DFT results

With r²SCAN, we obtain for Hf on the Ti site in rhombohedral Al$_5$NiTi in R3m, #160 (site fraction 1/4) a substitution energy of 0.3 eV.